Computed values

We ran rMS-RPBEl on the YAlC (1 1 0) surface in Cmcm (slab thickness = 9.7 Å) and found that its electron work function is 2.93 eV.

We ran r2SCAN on the ScPt4Al3 (11-20) surface in R-3m (slab thickness = 4.3 Å) and found that its electron work function is 4.37 eV.

When the Pd2Au2Cu (1 1 0) surface in C2/m (slab thickness = 14.1 Å) is calculated with r2SCAN, the electron work function is 4.85 eV.

When the (010) surface of Sr2CaAu in Pnma (15.5 Å film) is calculated with HSE06, the electron work function is 2.55 eV.

We ran r2SCAN on the (110) surface of ScZrRu2 in Fm-3m (4.5 Å film) and found that its electron work function is 4.13 eV.

We ran HSE12s on the CrRh2Co (1 0 0) surface in I4/mmm (slab thickness = 7.4 Å) and found that its electron work function is 4.39 eV.

When the (11-20) surface of Ni2AuSn4 in R-3m (8.4 Å film) is calculated with BEEF-vdW, the electron work function is 4.67 eV.

We ran MS1 on the SrScSn (1 0 0) surface in P4/nmm (slab thickness = 7.2 Å) and found that its electron work function is 3.11 eV.

When the V2FeGa (1 1 0) surface in Ama2 (slab thickness = 7.5 Å) is calculated with PBEsol, the electron work function is 4.42 eV.

When the (100) surface of RhSn4 in P4/nbm (12.6 Å film) is calculated with PBEsol, the electron work function is 4.23 eV.

When the Sc6PdSi2 (10-10) surface in P-62m (slab thickness = 6.3 Å) is calculated with HSE06, the electron work function is 2.89 eV.

We ran N12 on a (11-20) film of ScInAl (thickness of about 14 Å, with substitution of the outermost Al by Ga) and found that its electron work function is 3.88 eV.

We ran HSE12s on the InAu5Sb2 (1 0 0) surface in P2_1/m (slab thickness = 9.7 Å) and found that its electron work function is 4.61 eV.

When the (100) surface of Sc5NO5 in C2/m (4.7 Å film) is calculated with HSE06, the electron work function is 1.99 eV.

When the IrSb2 (0 0 1) surface in P2_1/c (slab thickness = 12.2 Å) is calculated with HSE06, the electron work function is 4.65 eV.

When the Co2NiAg (1 1 0) surface in P4mm (slab thickness = 5.5 Å) is calculated with r2SCAN, the electron work function is 4.56 eV.

When the ScZrIrAg (1 1 0) surface in F-43m (slab thickness = 4.7 Å) is calculated with optB88-vdW, the electron work function is 3.90 eV.

When a neutral Te vacancy in a sheet of Ti2SiAsTe2 (24-atom cell) is calculated with HSE06 (remark: doubtful), the electron work function is 4.66 eV.

When the ErMn2Ge2 (1 0 0) surface in I4/mmm (slab thickness = 3.9 Å) is calculated with PBEsol, the electron work function is 4.17 eV.

When the MgCuS2 (11-20) surface in P3m1 (slab thickness = 7.6 Å) is calculated with r2SCAN, the electron work function is 5.75 eV.

We ran HISS+SOC on the NbWMo (1 0 0) surface in C2/m (slab thickness = 7.8 Å) and found that its electron work function is 4.03 eV.

We ran LDA on the AlBAs2 (1 0 0) surface in P-4m2 (slab thickness = 12.8 Å) and found that its electron work function is 4.80 eV.

We ran HISS on the (100) surface of Ti5Si in Cmmm (5.9 Å film) and found that its electron work function is 3.83 eV.

When the Hf3Zr3GaBi2 (10-10) surface in P-62m (slab thickness = 13.2 Å) is calculated with PBEsol, the electron work function is 3.75 eV.

We ran HSE06 on the (11-20) surface of Co2NiCu3 in P3m1 (6.2 Å film) and found that its electron work function is 4.25 eV.

We ran r2SCAN on the Ti2Zn5Si (1 0 0) surface in Pbam (slab thickness = 8.2 Å) and found that its electron work function is 3.54 eV.

We ran HSE06 on the (11-20) surface of MgScCu2Ga2 in P-3m1 (4.2 Å film) and found that its electron work function is 4.20 eV.

We ran LDA on the (001) surface of HfCrP in Pnma (14.9 Å film) and found that its electron work function is 4.16 eV.

When the (010) surface of Zr2ZnSi in Amm2 (5.7 Å film) is calculated with vdW-DF3-opt2, the electron work function is 4.11 eV.

We ran r2SCAN on the Cr3Si4 (1 1 0) surface in I4/mmm (slab thickness = 6.4 Å) and found that its electron work function is 4.52 eV.

We ran HSE06 on the (10-10) surface of BaCaF2 in R-3m (11.3 Å film) and found that its electron work function is 2.44 eV.

We ran LDA on the WTiC2 (10-10) surface in P31m (slab thickness = 14.8 Å) and found that its electron work function is 5.34 eV.